[r²SCAN+SOC] cubic Ni3Ag (Pm-3m, cubic), keeping the Ni3In lattice: electronic density of states near the Fermi level (within about 0.2 eV) = 1.047 states/eV per atom, maximum local spin moment = 0.635 Bohr magnetons, magnitude of the largest atomic orbital magnetic moment = 0.061 Bohr magnetons
[r²SCAN] orthorhombic PdPt5Ag2 (Immm, orthorhombic), +1.6% axial strain in the [001] direction: electronic density of states near the Fermi level (within about 0.2 eV) = 0.858 states/eV per atom, ΔE vs. the undeformed cell = 1.807 meV atom⁻¹, uniaxial stress (tension positive) = 2.300 GPa
[PBEsol] cubic Tl4As3Bi (P-43m, cubic): electronic density of states near the Fermi level (within about 0.2 eV) = 0.147 states/eV per atom, G_H = 13.38 GPa, Young's modulus E in the Hill approximation = 36.19 GPa, second-order elastic constant C11 = 53.40 GPa, second-order elastic constant C12 = 34.59 GPa, second-order elastic constant C44 = 16.95 GPa
[OFR2] cubic Pt7Al (Fm-3m, cubic) (remark: doubtful): electronic density of states near the Fermi level (within about 0.2 eV) = 1.083 states/eV per atom
[LAK] hexagonal IrZnGa (P-62m, hexagonal): electronic density of states near the Fermi level (within about 0.2 eV) = 0.359 states/eV per atom
[r²SCAN+rVV10] tetragonal FeRh2In (P4/mmm, tetragonal), uniaxially strained by -4.5% along [100], zero transverse strain: electronic density of states near the Fermi level (within about 0.2 eV) = 0.488 states/eV per atom, average Fermi velocity = 3.913 10⁵ m/s, spin polarisation of the electronic states near the Fermi level = -43.02 %, maximum local spin moment = 3.424 Bohr magnetons, ΔE vs. the undeformed cell = 24.09 meV atom⁻¹, uniaxial stress (tension positive) = -13.32 GPa
[WC] tetragonal YTi2InC (P4/mmm, tetragonal), keeping the ScTi2InC lattice: electronic density of states near the Fermi level (within about 0.2 eV) = 0.651 states/eV per atom
[r²SCAN] hexagonal Zr6GaGe (P-6m2, hexagonal) (remark: doubtful): electronic density of states near the Fermi level (within about 0.2 eV) = 0.552 states/eV per atom
[rev-vdW-DF2] WMo5Al2 (P-4m2): electronic density of states near the Fermi level (within about 0.2 eV) = 0.444 states/eV per atom
[LDA+SOC] tetragonal Ti4WNi3 (P4/mmm, tetragonal): electronic density of states near the Fermi level (within about 0.2 eV) = 1.285 states/eV per atom
[AM05] tetragonal CaIr2As2 (I4/mmm, tetragonal), keeping the SrIr2As2 lattice: electronic density of states near the Fermi level (within about 0.2 eV) = 0.412 states/eV per atom
[r²SCAN] monoclinic AgIn2NiBiSb (C2, monoclinic), at 2 gigapascals: electronic density of states near the Fermi level (within about 0.2 eV) = 0.448 states/eV per atom
[HISS] tetragonal SrCuO2: electronic density of states near the Fermi level (within about 0.2 eV) = 0.135 states/eV per atom
[PBEsol] orthorhombic Ti2VSi3 (Amm2, orthorhombic), at 12 gigapascals: electronic density of states near the Fermi level (within about 0.2 eV) = 0.601 states/eV per atom
[vdW-DF2] HfSnS3Te (P3m1): electronic density of states near the Fermi level (within about 0.2 eV) = 0.413 states/eV per atom
[rSCAN] trigonal Ti2TaNbN4 (P3m1, trigonal): electronic density of states near the Fermi level (within about 0.2 eV) = 0.368 states/eV per atom
[LDA] tetragonal NbIrCo2 (P4/mmm, tetragonal), -1.6% equibiaxial strain in (110): electronic density of states near the Fermi level (within about 0.2 eV) = 0.865 states/eV per atom, average Fermi velocity = 3.181 10⁵ m/s, ΔE vs. the undeformed cell = 12.44 meV atom⁻¹, mean biaxial stress (tension positive) = -9.930 GPa
[rev-vdW-DF2] SrIn4 (I4/mmm): electronic density of states near the Fermi level (within about 0.2 eV) = 0.249 states/eV per atom
[LDA] trigonal CSi5 (P3m1, trigonal): electronic density of states near the Fermi level (within about 0.2 eV) = 0.133 states/eV per atom
[LDA] tetragonal MgZr2Sn (P4/mmm, tetragonal): electronic density of states near the Fermi level (within about 0.2 eV) = 0.761 states/eV per atom, average Fermi velocity = 4.256 10⁵ m/s
[PBEsol+SOC] Ni5Li (P4/mmm): electronic density of states near the Fermi level (within about 0.2 eV) = 1.377 states/eV per atom, maximum local spin moment = 0.632 Bohr magnetons, magnitude of the largest atomic orbital magnetic moment = 0.049 Bohr magnetons
[PBEsol] tetragonal PtNi2Co3 (P4/mmm, tetragonal): electronic density of states near the Fermi level (within about 0.2 eV) = 1.272 states/eV per atom, spin polarisation of the electronic states near the Fermi level = -74.44 %, maximum local spin moment = 1.716 Bohr magnetons
[TM] PtPdCu2 (Fm-3m): electronic density of states near the Fermi level (within about 0.2 eV) = 1.225 states/eV per atom, average Fermi velocity = 2.287 10⁵ m/s
[LDA] orthorhombic NbTi3C4 (Cmmm, orthorhombic): electronic density of states near the Fermi level (within about 0.2 eV) = 0.254 states/eV per atom